Ge₅F₁₂ [P2₁/c]; r2SCAN and r2SCAN+rVV10; highest polar longitudinal optical phonon frequency: 693 cm-1
SrAu₂Se₂ [I4₁/amd], at 300 K; r2SCAN+rVV10; grain-interior phonon thermal conductivity parallel to a at 100 nm grain size: 1.4 W/mK; b-axis lattice thermal conductivity of a single 100 nm grain: 1.4 W/mK; lattice thermal conductivity κL of an individual 100 nm crystallite along the c axis: 0.38 W/mK
Ca2ZnSb2 [Cmc21]; DFT-r2SCAN; powder d_eff: 62.1 pm/V; maximum SHG coefficient d for parallel pump and harmonic polarizations: 123 pm/V; Miller's delta: 0.060 pm/V
NiCoFeF₆ [P4₂nm], at 300 K; r2SCAN+U; cutoff frequency for 50% of the phonon heat transport: 83 cm-1; cutoff frequency for 90% of the phonon heat transport: 202 cm-1
vimsite (CaB₂O₂(OH)₄), p-type carriers; HSE06 with spin–orbit coupling; maximum PF/τ at 300 K: 14 ×10¹⁰ W/(m K² s); maximum PF/τ at 600 K: 23 ×10¹⁰ W/(m K² s); maximum PF/τ at 900 K: 24 ×10¹⁰ W/(m K² s)
La4CrOS6 [Cm]; r2SCAN and HSE06 (remark: has imaginary modes); optical permittivity ε_opt: 6.41; real part of the refractive index: 2.53; optical birefringence: 0.044; normal-incidence reflectance below the band gap: 0.188; electronic polarisability: 41.0 Å³ per formula unit; highest polar longitudinal optical phonon frequency: 406 cm-1
Ba₂GeTe₄ [Ama2]; r2SCAN and r2SCAN+rVV10; static dielectric constant ε0: 12.1
Zr2FePtSb2 [I-42d]; r2SCAN with spin–orbit coupling (remark: The undoped crystal's own electrons and holes change the coefficient by 10 μV/K or more up to 10¹⁸ per cm³ at 900 K, and the second set's often at heavier doping and lower temperature too. Those values hang on the gap, and on giving electrons and holes the same relaxation time. HSE06 gives these bands a gap of 1.54 eV); conductivity-to-relaxation-time ratio (undoped, a direction, 600 K): 0.00023 ×10¹⁸ per Ω m s; conductivity-to-relaxation-time ratio (undoped, a direction, 900 K): 0.020 ×10¹⁸ per Ω m s; intrinsic c-axis conductivity per unit relaxation time (σc/τ) at T = 600 K: 8.3e-05 ×10¹⁸ per Ω m s; intrinsic c-axis conductivity per unit relaxation time (σc/τ) at T = 900 K: 0.0069 ×10¹⁸ per Ω m s
BaSn(BO3)2 [R-3], at 600 K; DFT-r2SCAN; frequency at 50% cumulative lattice thermal conductivity for 100 nm grains: 62 cm-1; frequency at 90% cumulative lattice thermal conductivity for 100 nm grains: 229 cm-1
Sc4O4S3 [Amm2]; DFT-r2SCAN; highest polar longitudinal optical phonon frequency: 624 cm-1
La2MnN3 [Immm]; DFT-r2SCAN; rms displacement of N along the a axis at 298 K: 0.098 angstrom; rms displacement u_rms of N along [010] at T = 298 K: 0.073 angstrom; √⟨u_c²⟩ of N at 298 K: 0.077 angstrom
LiZn(CO₃)(OH) [Pmn2₁]; DFT-r2SCAN (remark: signs depend on the cell's orientation); second-order nonlinear coefficient d33: 2.13 pm/V; second-order nonlinear coefficient d32: -1.15 pm/V; second-order nonlinear coefficient d31: -0.06 pm/V